Relaxed structures from a DFT study of a Si vacancy near the interface of SiO2 on Si(111)

They can include metastable forms and reference structures, such as a clean host or a free molecule. Learned potentials proposed many of the starting structures, and made any amorphous part.

A periodic cell (H6O85Si181, charge -2), relaxed in r2SCAN:
272
Lattice="11.5491 0 0 0 13.3358 0 -0.2515 0.7446 30.4363" pbc="T T T"
Si 9.541 3.638 0.553
Si 7.613 0.213 0.65
Si 11.433 0.301 0.694
Si 1.955 3.47 0.734
Si 0.028 6.922 0.741
Si 3.749 6.948 0.743
Si 1.846 10.299 0.719
Si 9.579 10.279 0.673
Si 5.597 10.353 0.681
Si 3.779 0.41 0.785
Si 5.671 3.62 0.818
Si 7.611 6.874 0.85
Si 7.644 2.479 1.392
Si 11.456 2.527 1.44
Si 7.581 9.191 1.352
Si 1.845 12.544 1.439
Si 1.891 5.736 1.497
Si 9.606 5.823 1.482
Si 3.746 9.173 1.517
Si 11.485 9.161 1.495
Si 5.671 12.542 1.506
Si 9.54 12.492 1.492
Si 5.655 5.837 1.591
Si 3.816 2.522 1.757
Si 7.645 2.498 3.79
Si 11.468 2.523 3.826
Si 9.583 5.83 3.843
Si 7.613 9.191 3.761
Si 11.474 9.175 3.85
Si 1.844 12.53 3.817
Si 1.868 5.801 3.864
Si 5.682 5.849 3.925
Si 3.771 9.181 3.865
Si 5.691 12.527 3.863
Si 9.546 12.519 3.853
Si 3.789 2.518 4.05
Si 9.552 1.413 4.647
Si 7.64 4.721 4.611
Si 1.848 8.047 4.624
Si 5.706 8.09 4.642
Si 9.531 8.071 4.603
Si 3.758 11.415 4.635
Si 7.619 11.397 4.622
Si 11.474 11.408 4.629
Si 1.821 1.394 4.675
Si 5.741 1.396 4.687
Si 3.775 4.749 4.747
Si 11.483 4.721 4.664
Si 1.832 1.397 7.037
Si 5.729 1.399 7.036
Si 9.554 1.442 7.026
Si 7.642 4.738 6.975
Si 11.48 4.738 7.015
Si 1.852 8.063 6.981
Si 5.712 8.088 6.999
Si 9.543 8.071 6.977
Si 3.771 11.414 6.995
Si 7.635 11.404 6.989
Si 11.471 11.415 6.992
Si 3.779 4.749 7.076
Si 3.779 0.295 7.806
Si 7.648 0.287 7.807
Si 11.452 0.294 7.823
Si 1.844 3.625 7.819
Si 5.726 3.631 7.793
Si 9.55 3.674 7.848
Si 3.78 6.982 7.804
Si 7.622 6.954 7.779
Si 11.476 6.964 7.775
Si 1.843 10.29 7.763
Si 5.702 10.31 7.783
Si 9.554 10.291 7.789
Si 5.74 3.638 10.142
Si 7.648 6.961 10.137
Si 11.464 6.967 10.13
Si 1.836 10.288 10.115
Si 5.713 10.309 10.138
Si 3.782 0.3 10.178
Si 7.65 0.304 10.164
Si 11.444 0.31 10.188
Si 1.848 3.636 10.171
Si 9.555 3.779 10.229
Si 3.784 6.966 10.155
Si 9.564 10.275 10.158
Si 3.802 2.547 10.912
Si 7.675 2.542 10.934
Si 11.437 2.563 10.942
Si 5.708 5.849 10.945
Si 1.85 5.863 10.943
Si 3.774 9.201 10.896
Si 7.62 9.175 10.922
Si 1.834 12.501 10.907
Si 5.721 12.52 10.95
Si -0.056 9.163 10.958
Si 9.533 12.494 10.98
Si 9.56 6.028 11.151
Si 3.783 9.198 13.24
Si 3.813 2.502 13.261
Si 7.71 2.643 13.282
Si 11.408 2.676 13.288
Si 1.87 5.827 13.314
Si 5.688 5.788 13.316
Si 7.804 8.864 13.252
Si 11.328 8.886 13.307
Si 1.773 12.439 13.253
Si 5.784 12.452 13.315
Si 9.517 12.468 13.353
Si 9.532 6.873 13.614
Si 1.814 1.415 13.846
Si 7.817 4.976 13.942
Si 5.71 8.051 13.933
Si 5.79 1.425 14.011
Si 1.88 8.065 14.03
Si 11.391 11.213 14.036
Si 3.778 11.41 14.024
Si 9.569 1.421 14.116
Si 11.337 5.002 14.051
Si 7.668 11.169 14.14
Si 3.761 4.698 14.188
Si 1.916 1.325 16.126
Si 7.69 4.675 16.246
Si 5.73 1.393 16.35
Si 9.458 7.779 16.311
Si 5.718 8.001 16.258
Si -0.006 4.727 16.378
Si 1.873 8.014 16.397
Si 3.742 11.327 16.373
Si 11.351 11.294 16.398
Si 9.604 1.406 16.511
Si 3.775 4.702 16.635
Si 7.572 11.261 16.56
Si 0.05 13.573 17.044
Si 3.805 13.571 17.012
Si 5.821 3.619 17.148
Si 1.763 10.249 17.087
Si 7.619 13.59 17.133
Si 1.803 3.432 17.151
Si 9.618 3.691 17.232
Si 7.483 6.782 17.21
Si -0.067 6.935 17.188
Si 9.479 10.005 17.209
Si 3.855 7.032 17.287
Si 5.567 10.119 17.251
H 3.765 13.636 18.492
O 0.518 13.742 18.642
O 1.503 2.963 18.737
O 1.653 10.307 18.731
O 6.159 3.839 18.77
O 6.877 6.465 18.76
O 7.406 13.787 18.771
O 9.737 3.905 18.887
O 4.13 7.418 18.907
O 5.264 9.829 18.884
O 9.524 9.795 18.88
Si 1.171 1.593 19.528
Si 0.158 6.841 19.503
Si 6.561 5.141 19.654
Si 4.549 8.703 19.833
H 1.194 5.858 19.907
O 8.021 11.597 20.036
O 10.251 6.282 20.076
Si 1.634 9.558 20.15
Si 8.022 13.203 20.121
Si 9.525 4.825 20.209
O 0.603 8.296 20.155
O 2.514 1.054 20.261
Si 8.933 10.289 20.294
O 9.516 13.76 20.341
O 7.929 4.883 20.487
O 3.161 9.178 20.523
O 0.114 1.868 20.722
O 5.298 5.313 20.682
O 5.538 8.465 21.131
O 8.013 9.196 21.054
O 1.175 10.658 21.246
O 10.109 10.651 21.329
Si 10.614 0.865 21.427
O 7.172 13.677 21.386
O 4.761 1.361 21.521
O 10.154 4.156 21.531
Si 3.161 1.437 21.674
Si 6.723 9.138 22.024
Si -0.113 11.257 21.988
O 11.359 12.871 21.958
O 2.723 2.938 22.122
Si 5.178 5.475 22.28
Si 6.025 0.835 22.361
O 9.986 1.759 22.638
O 1.386 6.824 22.6
O 6.328 10.614 22.583
O 6.625 6.061 22.681
O 3.936 6.415 22.767
O 2.651 13.752 22.838
Si 10.43 3.316 22.86
H 0.612 7.268 22.95
O 5.098 4.079 23.102
O 6.616 1.983 23.324
O 0.423 3.349 23.26
O 5.554 12.968 23.311
O 7.098 8.389 23.44
Si 1.992 3.357 23.511
O -0.029 10.796 23.531
Si 2.545 6.325 23.612
Si 6.039 11.546 23.865
Si 7.015 6.877 23.999
Si 6.003 3.228 24.128
O 9.708 3.997 24.128
O 2.42 4.788 24.063
Si 2.286 0.687 24.398
O 8.413 6.309 24.622
O 2.384 2.276 24.652
O 0.762 13.596 24.674
O 7.23 4.022 24.789
O 4.823 11.009 24.783
O 7.33 11.743 24.844
Si 0.707 10.562 24.935
O 2.29 10.862 24.909
H 9.865 13.088 24.866
O 2.384 7.123 25.026
Si 8.643 4.744 25.05
O 5.792 6.618 25.057
O 0.585 9.002 25.294
O 3.316 13.216 25.348
O 5.064 2.772 25.364
Si 3.545 11.626 25.558
Si 11.114 13.053 25.621
O 0.011 11.534 26.026
Si 1.481 7.926 26.098
Si 7.534 11.98 26.435
O 9.082 4.655 26.607
Si 5.736 6.25 26.637
O 7.511 13.549 26.822
Si 5.09 3.22 26.918
O 8.938 11.307 26.89
O 10.955 13.953 26.944
O 5.791 4.681 27.004
O 0.353 7.13 26.974
O 7.053 6.993 27.166
O 2.49 8.59 27.181
O 6.358 11.26 27.248
O 3.751 11.4 27.152
O 4.374 6.784 27.292
O 3.623 3.3 27.565
O 5.909 2.116 27.756
O 8.476 2.416 27.798
O 10.928 3.15 27.781
O 10.63 9.38 27.786
O 1.558 1.767 27.928
Si 9.415 3.714 27.884
Si 7.304 1.343 27.962
Si -0.042 1.656 28.039
Si 3.771 8.077 28.03
O 4.913 9.215 28.034
Si 5.016 10.825 27.994
O 9.478 7.055 28.105
Si 10.915 7.796 28.084
Si 9.306 10.279 28.083
O 8.066 9.236 28.222
Si 7.973 7.624 28.296
Si 2.685 2.637 28.693
O 9.223 4.442 29.321
O 7.339 14.047 29.444
O 11.062 1.089 29.482
O 0.025 7.638 29.54
O 3.369 7.691 29.531
O 9.459 11.111 29.455
O 5.059 11.367 29.504
O 3.517 1.588 29.615
O 1.988 3.825 29.569
O 7.271 7.238 29.68
H 1.606 11.002 29.661
H 5.252 4.387 29.771

A periodic cell (H6O85Si181, charge -2), relaxed in r2SCAN:
272
Lattice="11.5491 0 0 0 13.3358 0 -0.2515 0.7446 30.4363" pbc="T T T"
Si 7.571 0.183 0.647
Si 9.514 3.61 0.567
Si 11.405 0.267 0.697
Si 1.927 3.437 0.739
Si 0.004 6.881 0.723
Si 3.726 6.921 0.727
Si 9.555 10.24 0.676
Si 1.819 10.256 0.732
Si 5.573 10.311 0.711
Si 3.748 0.373 0.782
Si 5.64 3.581 0.817
Si 7.593 6.834 0.837
Si 7.614 2.445 1.396
Si 11.429 2.492 1.446
Si 7.558 9.145 1.362
Si 1.815 12.505 1.442
Si 1.87 5.705 1.486
Si 9.583 5.791 1.489
Si 3.714 9.131 1.544
Si 11.456 9.114 1.497
Si 5.637 12.505 1.519
Si 9.505 12.454 1.477
Si 5.63 5.803 1.573
Si 3.786 2.483 1.759
Si 7.609 2.454 3.794
Si 11.436 2.479 3.83
Si 9.551 5.787 3.849
Si 7.574 9.135 3.772
Si 1.809 12.48 3.823
Si 9.507 12.462 3.837
Si 1.837 5.76 3.857
Si 5.648 5.806 3.913
Si 3.723 9.124 3.898
Si 11.431 9.119 3.854
Si 5.65 12.479 3.876
Si 3.755 2.472 4.051
Si 9.518 1.351 4.623
Si 7.603 4.681 4.611
Si 9.49 8.019 4.625
Si 7.58 11.343 4.62
Si 11.434 11.353 4.623
Si 1.788 1.346 4.675
Si 5.705 1.35 4.693
Si 3.742 4.706 4.742
Si 11.455 4.683 4.662
Si 1.789 7.99 4.657
Si 5.667 8.036 4.662
Si 3.718 11.361 4.655
Si 1.796 1.344 7.035
Si 5.692 1.35 7.04
Si 9.516 1.354 6.989
Si 7.601 4.69 6.976
Si 11.447 4.689 7.014
Si 1.77 7.988 7.027
Si 5.662 8.024 7.027
Si 9.488 8.009 7.006
Si 7.588 11.343 6.988
Si 3.724 11.352 7.02
Si 11.427 11.351 6.988
Si 3.744 4.701 7.073
Si 3.741 0.243 7.808
Si 7.607 0.224 7.796
Si 11.418 0.228 7.81
Si 1.81 3.575 7.814
Si 5.689 3.584 7.799
Si 9.519 3.58 7.766
Si 3.717 6.927 7.819
Si 7.574 6.897 7.83
Si 1.786 10.223 7.781
Si 5.661 10.25 7.802
Si 9.507 10.236 7.796
Si 11.383 6.888 7.866
Si 5.716 3.603 10.145
Si 9.514 3.591 10.111
Si 1.773 10.208 10.139
Si 7.604 13.572 10.149
Si 3.748 0.249 10.176
Si 1.817 3.58 10.163
Si 3.713 6.905 10.167
Si 7.56 6.866 10.207
Si 5.672 10.243 10.164
Si 9.507 10.235 10.168
Si 11.42 13.57 10.172
Si 11.318 6.842 10.267
Si 3.782 2.507 10.902
Si 7.637 2.457 10.919
Si 11.425 2.475 10.917
Si 3.721 9.141 10.904
Si 1.804 12.434 10.905
Si 5.686 12.469 10.948
Si 1.775 5.804 10.954
Si 5.61 5.799 11.011
Si 7.592 9.115 10.958
Si 11.399 9.089 10.986
Si 9.496 12.456 10.983
Si 9.375 5.696 11.169
Si 3.854 2.574 13.247
Si 7.861 2.809 13.232
Si 3.737 9.186 13.244
Si -0.047 2.479 13.267
Si 1.752 5.797 13.311
Si 7.593 9.118 13.326
Si 1.808 12.425 13.253
Si 5.747 12.588 13.31
Si 5.805 5.712 13.359
Si 11.33 9.03 13.361
Si 9.489 12.489 13.359
Si 8.984 5.277 13.69
Si 1.927 1.365 13.833
Si 5.886 1.585 13.945
Si 5.623 7.987 13.915
Si 1.824 8.043 14.043
Si 3.792 11.417 14.027
Si 9.576 1.407 14.092
Si 11.329 4.688 14.075
Si 3.74 4.795 14.129
Si 9.38 7.779 14.146
Si 11.39 11.313 14.068
Si 7.579 11.344 14.183
Si 7.938 4.857 15.991
Si 1.972 1.39 16.117
Si 5.721 8.079 16.234
Si 5.81 1.509 16.279
Si 0.066 4.724 16.403
Si 1.913 8.079 16.399
Si 3.783 11.415 16.381
Si 11.403 11.407 16.424
Si 9.644 1.479 16.491
Si 9.506 8.003 16.518
Si 3.85 4.778 16.565
Si 7.576 11.376 16.607
Si 5.98 3.78 16.924
Si 0.097 13.675 17.044
Si 3.884 13.682 16.989
Si 7.512 6.865 17.134
Si 1.805 10.326 17.09
Si 7.655 13.702 17.149
Si 1.915 3.489 17.162
Si 9.665 3.761 17.243
Si -0.01 6.965 17.156
Si 3.892 7.082 17.285
Si 5.588 10.185 17.262
Si 9.527 10.211 17.3
O 6.339 3.994 18.549
H 3.874 13.754 18.472
O 0.558 0.481 18.644
O 1.635 2.999 18.748
O 6.961 6.581 18.701
O 1.685 10.347 18.733
O 7.442 0.561 18.789
O 9.797 3.915 18.909
O 4.146 7.455 18.913
O 5.279 9.867 18.888
O 9.587 9.982 18.96
Si 1.235 1.646 19.537
Si 0.218 6.858 19.474
Si 6.644 5.229 19.554
H 1.272 5.882 19.843
Si 4.566 8.74 19.835
O 10.324 6.302 20.068
O 0.646 8.312 20.127
Si 1.655 9.591 20.146
O 7.991 11.695 20.091
Si 8.048 13.304 20.14
Si 9.573 4.859 20.208
O 2.541 1.052 20.294
O 7.976 4.969 20.434
Si 8.928 10.408 20.364
O 9.56 13.814 20.351
O 3.183 9.224 20.533
O 5.371 5.328 20.589
O 0.16 1.949 20.712
O 5.561 8.481 21.123
O 8.021 9.265 21.062
O 1.151 10.669 21.238
Si 10.675 0.926 21.419
O 10.071 10.766 21.434
O 7.218 13.802 21.406
O 4.776 1.389 21.558
O 10.142 4.206 21.563
Si 3.176 1.443 21.71
O -0.107 12.937 21.933
Si 6.732 9.158 22.031
Si -0.091 11.323 22.009
O 2.721 2.938 22.153
Si 5.22 5.485 22.193
Si 6.047 0.87 22.392
O 6.648 6.084 22.642
O 1.409 6.742 22.55
O 6.31 10.619 22.602
O 10.06 1.799 22.651
O 3.961 6.408 22.689
Si 10.452 3.366 22.884
H 0.602 7.122 22.901
O 2.673 13.759 22.878
O 5.144 4.083 23.005
O 0.442 3.484 23.283
O 5.586 12.975 23.307
O 6.62 1.991 23.392
O 7.107 8.396 23.439
Si 2.008 3.388 23.541
Si 2.591 6.317 23.574
O 0.014 10.877 23.551
Si 6.045 11.556 23.882
Si 7.016 6.878 23.983
Si 5.986 3.272 24.114
O 2.521 4.795 24.091
O 9.692 3.991 24.157
Si 2.276 0.699 24.429
O 8.412 6.317 24.62
O 2.34 2.289 24.681
O 0.755 13.593 24.692
O 7.202 4.062 24.796
O 4.826 11.045 24.809
O 7.338 11.73 24.86
H 9.861 13.064 24.861
O 5.785 6.602 25.031
O 2.391 7.16 24.962
Si 0.721 10.586 24.957
O 2.304 10.876 24.952
Si 8.627 4.754 25.065
O 4.993 2.863 25.324
O 0.581 9.019 25.275
O 3.311 13.243 25.388
Si 3.551 11.654 25.594
Si 11.102 13.049 25.631
Si 1.485 7.934 26.058
O 0.014 11.54 26.058
Si 7.542 11.971 26.451
O 9.052 4.649 26.624
Si 5.722 6.248 26.618
O 7.529 13.541 26.825
Si 5.057 3.235 26.897
O 0.362 7.127 26.938
O 8.945 11.292 26.897
O 10.918 13.962 26.941
O 5.773 4.686 27.019
O 7.036 6.996 27.145
O 2.486 8.592 27.152
O 3.762 11.422 27.184
O 4.356 6.785 27.263
O 6.368 11.266 27.281
O 3.602 3.291 27.573
O 5.885 2.097 27.678
O 8.447 2.415 27.837
O 10.902 3.145 27.798
O 10.634 9.362 27.784
O 1.533 1.755 27.919
Si 9.39 3.711 27.902
Si 7.275 1.337 27.954
Si -0.067 1.65 28.043
Si 3.761 8.077 28.009
O 4.911 9.206 28.01
Si 5.021 10.816 28.012
O 9.475 7.037 28.056
Si 10.916 7.773 28.056
Si 9.308 10.255 28.083
O 8.066 9.215 28.213
Si 7.973 7.603 28.275
Si 2.664 2.614 28.693
O 9.203 4.444 29.336
O 7.261 14.042 29.438
O 11.046 1.069 29.484
O 0.005 7.591 29.521
O 3.356 7.696 29.513
O 9.449 11.078 29.461
O 5.047 11.32 29.533
O 3.491 1.556 29.611
O 1.963 3.796 29.574
O 7.284 7.205 29.663
H 1.588 10.949 29.675
H 5.222 4.337 29.77

A periodic cell (H6O85Si181, charge -2), relaxed in r2SCAN:
272
Lattice="11.5491 0 0 0 13.3358 0 -0.2515 0.7446 30.4363" pbc="T T T"
Si 7.576 0.182 0.645
Si 9.516 3.609 0.56
Si 11.407 0.266 0.696
Si 1.93 3.435 0.738
Si 0.007 6.881 0.723
Si 3.728 6.921 0.729
Si 9.558 10.239 0.677
Si 1.821 10.257 0.727
Si 5.575 10.31 0.712
Si 3.752 0.371 0.782
Si 5.643 3.58 0.814
Si 7.596 6.834 0.839
Si 7.617 2.444 1.392
Si 11.431 2.492 1.444
Si 7.562 9.145 1.363
Si 1.817 12.505 1.441
Si 1.871 5.704 1.487
Si 9.586 5.79 1.488
Si 3.713 9.131 1.545
Si 11.461 9.115 1.496
Si 5.641 12.504 1.517
Si 9.508 12.453 1.477
Si 5.632 5.802 1.573
Si 3.789 2.482 1.757
Si 7.613 2.452 3.79
Si 11.439 2.479 3.829
Si 9.556 5.786 3.847
Si 7.581 9.134 3.773
Si 1.812 12.48 3.822
Si 9.511 12.46 3.836
Si 1.84 5.758 3.858
Si 5.652 5.805 3.911
Si 3.721 9.124 3.898
Si 11.439 9.119 3.853
Si 5.653 12.477 3.875
Si 3.759 2.471 4.049
Si 9.522 1.349 4.62
Si 7.607 4.68 4.606
Si 9.501 8.019 4.623
Si 7.584 11.342 4.619
Si 11.439 11.353 4.624
Si 1.791 1.346 4.674
Si 5.709 1.348 4.689
Si 3.746 4.704 4.739
Si 11.458 4.682 4.665
Si 1.792 7.985 4.667
Si 5.668 8.039 4.652
Si 3.719 11.361 4.656
Si 1.8 1.346 7.034
Si 5.696 1.345 7.036
Si 9.521 1.351 6.985
Si 7.609 4.69 6.97
Si 11.45 4.687 7.018
Si 1.768 7.981 7.042
Si 5.664 8.031 7.011
Si 9.506 8.011 7.002
Si 7.594 11.342 6.986
Si 3.724 11.351 7.021
Si 11.432 11.353 6.989
Si 3.748 4.699 7.069
Si 3.743 0.243 7.807
Si 7.612 0.222 7.792
Si 11.423 0.23 7.811
Si 1.816 3.575 7.815
Si 5.695 3.581 7.787
Si 9.523 3.575 7.765
Si 3.728 6.926 7.814
Si 7.582 6.91 7.793
Si 1.786 10.219 7.787
Si 9.514 10.237 7.796
Si 5.663 10.252 7.797
Si 11.383 6.876 7.897
Si 5.721 3.592 10.132
Si 9.518 3.589 10.109
Si 1.767 10.201 10.146
Si 7.608 13.563 10.145
Si 3.748 0.248 10.176
Si 1.823 3.584 10.163
Si 3.708 6.912 10.161
Si 7.586 6.888 10.156
Si 5.675 10.246 10.158
Si 9.515 10.236 10.167
Si 11.426 13.579 10.174
Si 11.306 6.818 10.315
Si 7.641 2.448 10.907
Si 3.785 2.508 10.902
Si 11.432 2.483 10.927
Si 5.641 5.815 10.93
Si 3.724 9.145 10.901
Si 1.803 12.431 10.908
Si 5.686 12.469 10.946
Si 1.793 5.799 10.978
Si 7.596 9.126 10.953
Si 11.393 9.076 11.001
Si 9.505 12.459 10.982
Si 9.329 5.677 11.187
Si 3.862 2.564 13.25
Si 7.819 2.758 13.229
Si 3.724 9.182 13.242
Si -0.019 2.556 13.277
Si 1.877 5.774 13.336
Si 5.918 5.823 13.269
Si 7.63 9.178 13.323
Si 1.809 12.418 13.255
Si 5.742 12.577 13.308
Si 11.306 8.99 13.373
Si 9.51 12.52 13.358
Si 8.339 5.295 13.615
Si 1.916 1.371 13.831
Si 5.662 8.069 13.921
Si 5.86 1.548 13.957
Si 11.374 4.793 14.005
Si 1.827 8.026 14.045
Si 3.792 11.405 14.027
Si 9.608 1.447 14.087
Si 3.892 4.785 14.144
Si 9.324 7.735 14.135
Si 11.389 11.296 14.067
Si 7.593 11.385 14.182
Si 7.887 4.823 16.026
Si 1.969 1.392 16.114
Si 5.726 8.079 16.241
Si 5.796 1.49 16.293
Si 0.071 4.732 16.341
Si 1.908 8.072 16.402
Si 3.776 11.404 16.38
Si 11.398 11.4 16.422
Si 9.644 1.478 16.488
Si 9.498 7.991 16.508
Si 3.86 4.768 16.582
Si 7.579 11.375 16.606
Si 5.96 3.748 16.985
Si 0.098 13.669 17.041
Si 3.869 13.667 16.994
Si 7.509 6.853 17.14
Si -0.018 6.952 17.148
Si 1.799 10.318 17.092
Si 1.893 3.494 17.155
Si 9.68 3.763 17.206
Si 7.656 13.697 17.151
Si 3.89 7.079 17.282
Si 5.589 10.188 17.262
Si 9.524 10.197 17.297
H 3.858 13.73 18.477
O 0.56 0.477 18.641
O 6.336 3.952 18.604
O 1.639 2.994 18.744
O 6.954 6.554 18.701
O 1.684 10.355 18.735
O 7.449 0.562 18.79
O 9.782 3.951 18.869
O 4.154 7.457 18.907
O 5.285 9.869 18.889
O 9.583 9.975 18.959
Si 1.24 1.642 19.533
Si 0.216 6.857 19.465
Si 6.642 5.214 19.576
H 1.269 5.881 19.839
Si 4.569 8.741 19.833
O 10.323 6.309 20.071
O 0.649 8.311 20.119
Si 1.656 9.589 20.144
O 7.994 11.693 20.091
Si 8.051 13.302 20.142
Si 9.575 4.864 20.193
O 2.546 1.05 20.293
Si 8.929 10.405 20.363
O 9.564 13.811 20.354
O 7.981 4.969 20.451
O 3.185 9.223 20.528
O 5.367 5.332 20.603
O 0.166 1.941 20.71
O 5.561 8.482 21.123
O 8.021 9.265 21.066
O 1.155 10.66 21.245
Si 10.681 0.922 21.419
O 10.075 10.762 21.431
O 7.218 13.799 21.407
O 10.159 4.184 21.529
O 4.778 1.391 21.562
Si 3.178 1.443 21.71
O -0.102 12.932 21.933
Si 6.73 9.162 22.033
Si -0.089 11.318 22.01
O 2.72 2.938 22.153
Si 5.217 5.489 22.205
Si 6.051 0.874 22.394
O 1.407 6.742 22.555
O 6.308 10.623 22.601
O 10.069 1.796 22.652
O 6.647 6.086 22.651
O 3.96 6.415 22.698
Si 10.455 3.368 22.867
H 0.601 7.127 22.902
O 2.674 13.759 22.877
O 5.141 4.087 23.016
O 0.441 3.495 23.282
O 5.592 12.982 23.313
O 6.627 1.999 23.387
O 7.102 8.401 23.442
Si 2.006 3.39 23.54
Si 2.588 6.319 23.579
O 0.012 10.875 23.554
Si 6.045 11.559 23.883
Si 7.014 6.884 23.989
Si 5.989 3.273 24.117
O 9.681 4.006 24.126
O 2.521 4.795 24.093
Si 2.275 0.7 24.428
O 8.411 6.325 24.625
O 2.336 2.29 24.68
O 0.754 13.592 24.69
O 7.203 4.066 24.803
O 4.826 11.048 24.809
O 7.339 11.727 24.861
H 9.861 13.06 24.862
O 5.783 6.607 25.037
O 2.39 7.159 24.968
Si 0.72 10.585 24.959
O 2.304 10.875 24.953
Si 8.63 4.759 25.057
O 4.998 2.854 25.326
O 0.581 9.019 25.278
O 3.308 13.244 25.388
Si 3.551 11.655 25.594
Si 11.101 13.048 25.631
Si 1.483 7.933 26.062
O 0.015 11.54 26.06
Si 7.543 11.97 26.451
O 9.069 4.646 26.612
Si 5.721 6.247 26.622
O 7.531 13.541 26.824
Si 5.058 3.231 26.898
O 0.361 7.125 26.939
O 8.945 11.291 26.897
O 10.917 13.962 26.94
O 5.77 4.684 27.019
O 7.037 6.991 27.149
O 2.484 8.592 27.157
O 3.763 11.423 27.184
O 4.356 6.783 27.268
O 6.368 11.267 27.283
O 3.602 3.286 27.571
O 5.885 2.094 27.682
O 8.447 2.419 27.826
O 10.906 3.143 27.8
O 10.635 9.361 27.784
O 1.535 1.749 27.921
Si 9.394 3.711 27.895
Si 7.278 1.338 27.951
Si -0.066 1.646 28.043
Si 3.761 8.076 28.011
O 4.911 9.206 28.007
Si 5.021 10.816 28.011
O 9.475 7.035 28.059
Si 10.916 7.771 28.058
Si 9.308 10.254 28.084
O 8.066 9.214 28.215
Si 7.973 7.602 28.278
Si 2.665 2.611 28.692
O 9.204 4.444 29.33
O 7.271 14.043 29.436
O 11.047 1.065 29.483
O 0.007 7.591 29.522
O 3.359 7.696 29.516
O 9.452 11.076 29.461
O 5.047 11.316 29.534
O 3.495 1.555 29.611
O 1.965 3.794 29.573
O 7.284 7.205 29.665
H 1.59 10.952 29.67
H 5.223 4.337 29.767
